Computed values

BaCo3Cu2 in P6/mmm by GGA-PBEsol -> frequency of the lowest Γ-point optical mode (negative values denote imaginary frequencies) 77.47 cm^-1
NiCo3B2 in Fmm2 by PET-OMat-S (machine-learned potential) -> frequency of the lowest Γ-point optical mode (negative values denote imaginary frequencies) 149.0 cm^-1
W3Ni4 in I4/mmm by EAM (force field) (remark: doubtful: it relaxed to a cell whose proportions differ from the given one's by over 8%) -> frequency of the lowest Γ-point optical mode (negative values denote imaginary frequencies) 73.84 cm^-1
TaW3Ni2 in Cmmm by MACE-MPA-0 (machine-learned potential) -> frequency of the lowest Γ-point optical mode (negative values denote imaginary frequencies) 48.06 cm^-1
Mn2Fe3Co2Pt in C2/m by PET-OMat-S (machine-learned potential) -> frequency of the lowest Γ-point optical mode (negative values denote imaginary frequencies) 105.5 cm^-1
Ta5WMn4 in P4/mmm by HSE -> frequency of the lowest Γ-point optical mode (negative values denote imaginary frequencies) 57.51 cm^-1
In2ScB2N5 in R3m by PET-OMat-S (machine-learned potential) -> frequency of the lowest Γ-point optical mode (negative values denote imaginary frequencies) -128.4 cm^-1
Cr3IrN in Pm-3m by GGA-PBEsol -> frequency of the lowest Γ-point optical mode (negative values denote imaginary frequencies) -142.3 cm^-1
RhPt8 in I4/mmm by GGA-PBEsol -> frequency of the lowest Γ-point optical mode (negative values denote imaginary frequencies) 105.1 cm^-1
PuSi3 in Pm-3m by r²SCAN (remark: not the ground state; doubtful) -> frequency of the lowest Γ-point optical mode (negative values denote imaginary frequencies) 123.3 cm^-1
Sc2Ag2Cu2InSn in P-4m2 by GGA-PBEsol -> frequency of the lowest Γ-point optical mode (negative values denote imaginary frequencies) 28.84 cm^-1
HgSnSe in P3m1 by r²SCAN -> frequency of the lowest Γ-point optical mode (negative values denote imaginary frequencies) 57.75 cm^-1